DFT results

With HSE06 on r²SCAN geometries, we obtain for an H atom (neighbours Ga at 1.55 Å (which has 3 O); nearest O at 2.54 and 2.73 Å) at an O vacancy holding one H (charge 0; as H on metal; the missing O was bonded to 2 Ga and 1 Zn; nearest metals Ga at 1.8 Å, Ga at 1.8 Å, Ga at 3.5 Å, Zn at 3.6 Å and Zn at 3.6 Å) in gallium zinc oxide (amorphous, 1 Ga per 1 Zn) (remark: not checked against measurements; a learned potential made the glass; this form is never the stable one in HSE06) an isotropic hyperfine constant A_iso of ¹H of 122 MHz, a principal value of A(¹H) with the smallest magnitude of 115 MHz, an intermediate-magnitude principal value of the ¹H hyperfine tensor of 117 MHz and a ¹H hyperfine interaction along the principal axis of strongest coupling of 133 MHz.

With LAK on r²SCAN geometries, we obtain for an H that isn't a hydroxyl's at an O vacancy holding one H (charge 0; with one electron trapped on metals) in amorphous InGaZnO4 of low density (4.75 g/cm³) (remark: not checked against measurements; a learned potential made the glass; such forms are almost never the stable ones; some sites may ionize in a larger cell; some sites have a separate and much higher structure than the next lower charge's) a mean ¹H Fermi contact hyperfine coupling across 25 sites of 37 MHz, an isotropic part of the hydrogen-1 hyperfine tensor (lowest of 25 sites) of 2.0 MHz, a maximum ¹H Fermi contact term among 25 sites of 176 MHz, a variability (1 SD) of the Fermi contact term of the ¹H hyperfine interaction across 25 sites of 47 MHz and an isotropic ¹H hfcc, average of the 5 sites where it's bound to 2 In of 64 MHz.

With HSE06 on r²SCAN geometries, we obtain for an H that isn't a hydroxyl's at an O vacancy holding one H (charge 0; with one electron trapped on metals) in amorphous oxide with a metal composition of In:Ga:Zn = 3:2:1 (remark: not checked against measurements; a learned potential made the glass; such forms are almost never the stable ones; most sites may ionize in a larger cell; some sites have a separate and much higher structure than the next lower charge's) a mean ¹H Fermi contact hyperfine coupling across 14 sites of 65 MHz, an isotropic part of the hydrogen-1 hyperfine tensor (lowest of 14 sites) of 4.0 MHz, a maximum ¹H Fermi contact term among 14 sites of 287 MHz, a variability (1 SD) of the Fermi contact term of the ¹H hyperfine interaction across 14 sites of 74 MHz, an a_iso(¹H), mean of 5 sites with 1 Ga and 1 Zn bonded of 20 MHz and an a_iso(¹H), mean of 3 sites with 1 In and 1 Ga bonded of 56 MHz.

With HSE06 on r²SCAN geometries, we obtain for an H atom (neighbours Zn at 1.75 Å (which has 3 O), In at 2.20 Å (4 O); nearest O at 2.38 and 2.74 Å) at interstitial H (charge 0; as H on metal; nearest metals Zn at 1.8 Å, In at 2.2 Å, In at 2.8 Å, In at 3.0 Å and Zn at 3.1 Å) in amorphous In-Zn oxide (In:Zn = 5:1) (remark: a learned potential made the glass; the structure isn't a minimum in HSE06; this form is never the stable one in HSE06) an isotropic hyperfine constant A_iso of ¹H of 804 MHz, a principal value of A(¹H) with the smallest magnitude of 802 MHz, an intermediate-magnitude principal value of the ¹H hyperfine tensor of 804 MHz and a ¹H hyperfine interaction along the principal axis of strongest coupling of 805 MHz.

With LAK on r²SCAN geometries, we obtain for an H atom (neighbours Ga at 1.61 Å (which has 3 O); nearest O at 2.54 and 2.57 Å; H at 1.82 Å) at an O vacancy holding two H (charge +1; as two H on metals; the missing O was bonded to 2 Ga and 1 Zn; nearest metals Ga at 1.8 Å, Ga at 2.2 Å, Zn at 2.3 Å, Ga at 2.9 Å and Ga at 3.2 Å) in gallium zinc oxide (amorphous, 5 Ga per 1 Zn) (remark: a learned potential made the glass; the structure isn't a minimum in HSE06; this form is never the stable one in HSE06) an isotropic hyperfine constant A_iso of ¹H of 343 MHz, a principal value of A(¹H) with the smallest magnitude of 339 MHz, an intermediate-magnitude principal value of the ¹H hyperfine tensor of 342 MHz and a ¹H hyperfine interaction along the principal axis of strongest coupling of 349 MHz.